First-principles data

| Crystal | Space group | Case | Theory | Remark | Result |
|---|---|---|---|---|---|
| RuCp2 adsorbed on 4H-SiC(0001), with one OH on each top Si atom | - | non-dissociative adsorption, θ = 1.02 nm⁻² | r2SCAN+rVV10 | an idealized termination | shortest nonbonded H···O distance between adsorbate H and surface O 2.34 angstrom |
| zinc-blende GeSi | F-43m | Be on Ge's site, ordered model, charge -2 | HSE06 hybrid DFT | from a small supercell, whose images affect the defect strongly | radial distance R of the 4 nearest Si atoms from Be 2.21 angstrom; stretching force constant between beryllium and each of its 4 nearest silicon atoms 5.9 eV/Å² |
| reaction Ru(acac)2(CO)2* → Ru(CH3C(O)CHC(CH2)O)(acac)(CO)2* + H* on Ru(0001) precovered with 15.7 Si per nm² | - | 1.59 nm² cell, acac: acetylacetonate | optB88-vdW//rev-vdW-DF2 | the same calculation in rev-vdW-DF2 missed its lab check on clean surfaces' barriers; the search may have missed a lower arrangement of the layer; the barrier may be too low, as DFT didn't follow the whole path | barrier height from the adsorbed reactant to the transition state 0.66 eV; apparent activation energy relative to the gas-phase reactant -0.43 eV |
| hydrogenated a-SiCN containing 39 atom % H (Si36N22C28H54 supercell) | - | one H2O molecule, lowest-energy solute site in one amorphous cell, centred 2.08 Å from the nearest atom of the solute-free host, minimum solute–host separation r(H–H) = 1.69 Å | PBE0-D3(BJ) on r2SCAN+rVV10 geometries | not checked against measurements; the glass is a bond-switching model; for the intact gas, which may also react with the glass | solution energy (relative to the free gas, negative if bound) -0.44 eV |
| a single Si adatom on Ta(110) | - | - | GGA-PBEsol | the same calculation in r2SCAN+rVV10 missed its lab check on barriers | minimum activation energy for surface diffusion by hopping 0.766 eV |
| silylated alpha-cristobalite SiO2 (101) surface, 2.4 O-SiMe3 and 2.4 OH per square nanometer | - | etch step (*O)Si(CH3)3 + HF(g) + NH3(g) → (*O)SiF(CH3)2 + CH4(g) + NH3(g) (HF replacing CH3, with NH3 as the proton's relay), 1.63 nm² supercell | rev-vdW-DF2//r2SCAN+rVV10 | not checked against measurements | combined adsorption energy of the two reactant molecules before reaction (negative = exothermic) -1.48 eV; overall reaction energy, separated reactants to separated products -1.77 eV; overall reaction energy at the most favorable site found, separated reactants to separated products -1.96 eV; ΔE_rxn (separated reactants → adsorbed products, before desorption) -2.39 eV |
| Ti vacancy on the Si/Ti-terminated (001) surface of C49 TiSi2 | - | bulk-terminated surface | GGA-PBEsol | not checked against measurements; a lower form of the defect may exist; may not be converged with the cell's size; this ideal face wouldn't be stable in equilibrium | effective formation energy, measured from the perfectly stoichiometric bulk crystal at 300 °C 0.83 eV |
| Al(Me-amd)(CH3) adsorbed on Al-terminated θ-CuAl2(001) | - | Me-amd: N,N'-dimethylacetamidinate | optB88-vdW//rev-vdW-DF2 | the same calculation in rev-vdW-DF2 missed its lab check | ΔE_f [Al(s), CH4(g), NH3(g), H2(g) reference] 2.13 eV |